DFT results

With PBE0, we obtain for cubic pyrochlore yttrium pyrogermanate a theoretical smallest direct gap of 6.13 eV, a mass density of 5.97 g/cm^3 and a formation energy with respect to competing phases of 11 meV/atom.